Calculated properties

* Ag4 Se5 Sn1 (space group P2_1/c, monoclinic), (0 0 1) surface: r²SCAN+rVV10 surface energy σ 0.28 J/m2